DFT results

hexagonal MgFe6P4 in P-6m2, O incorporated on the P sublattice (6-fold site), substituted fraction x = 1/12 / r²SCAN (remark: doubtful) / spin polarization P close to the Fermi level -37.62 %
Co2Pt in I41/amd, (001) surface, 11.0 Å film / GGA-PBEsol (remark: doubtful) / spin polarization P close to the Fermi level -74.22 %
MnAu3, (100) film, about 8 Å thick, with Ag for the outermost Au / r²SCAN (remark: doubtful) / spin polarization P close to the Fermi level -16.60 %
tetragonal Y2NbFeSi2 in P-4m2 / r²SCAN / spin polarization P close to the Fermi level 2.56 % / maximum local spin moment 2.794 μB
(110) orthorhombic CoPt2Ni surface in Pmm2, 6.5 Å thick / GGA-PBEsol (remark: doubtful) / spin polarization P close to the Fermi level -69.86 %
tetragonal Cu8O7 in I-4m2, neutral missing Cu atom (3-fold site), supercell size: 30 atoms / r²SCAN (remark: doubtful) / spin polarization P close to the Fermi level 2.95 % / total magnetization of the cell 10.45 μB
hexagonal Co3GaGe2 in P6/mmm, neutral O interstitial defect, supercell size: 36 atoms / EV93 (remark: doubtful) / spin polarization P close to the Fermi level -23.38 % / total magnetization of the cell 2.897 μB
rhombohedral Cu2Ti3CrS8 in R-3m / SOGGA11 (remark: not the ground state; doubtful) / spin polarization P close to the Fermi level -5.00 %
cubic VAu3 in Pm-3m / DFT-LDA / spin polarization P close to the Fermi level 52.73 % / maximum local spin moment 2.413 μB
hexagonal TiVInC in P63mc, neutral missing C atom, supercell size: 32 atoms / r²SCAN / spin polarization P close to the Fermi level 7.29 % / maximum local spin moment 1.078 μB
YbPdZn, (001) film, roughly 8 Å in thickness, outermost Yb sites occupied by Ce / TM (remark: 4f moments left out) / spin polarization P close to the Fermi level 34.76 % / maximum local spin moment 1.030 μB
K2Na3LiNi2O4 in C222 / r²SCAN / spin polarization P close to the Fermi level -100 % / maximum local spin moment 0.767 μB / alloy formation enthalpy from the I4/mmm parent compounds KNa2NiO2 and KLi2NiO2 10.46 meV/atom
(110) tetragonal Fe5Co3Pt2 surface in P4/mmm, 7.7 Å thick / HSE (remark: doubtful) / spin polarization P close to the Fermi level 6.02 %
monoclinic MgCr5Te3Se5 in Cm / r²SCAN / spin polarization P close to the Fermi level 95.70 % / maximum local spin moment 3.631 μB
hexagonal CoNi2InSb in P-6m2, Hg incorporated on the In sublattice, substituted fraction x = 1/6 / HSE / spin polarization P close to the Fermi level -29.85 % / maximum local spin moment 1.551 μB
TaRh7 in Fm-3m, Fe substituting for Rh (next to 12 Rh), 1 in 28 / HSE (remark: doubtful: the result may have an error that comes from the set-up or the analysis) / spin polarization P close to the Fermi level 12.41 % / total magnetization of the cell 1.721 μB